According to optB88-vdW, TaGa2Co in F222 (remark: doubtful: it includes the strain energy of another functional's geometry) has an alloy formation enthalpy from the I4/mmm parent compounds TaCo3 and TaGa3 of 86.61 meV/atom.